First-principles data

Formula  System  Functional  Remark  Energy measured from the phase-separated perovskites 0.875 BaTiO3 + 0.125 NaNbO3 [meV per formula unit]
perovskite cell of 8 BaTiO3 units with co-substitution of 1 Ba by Na and 1 Ti by Nb  disorder modeled by one quasirandom supercell at zero stress  DFT-LDA  not checked against measurements  37.8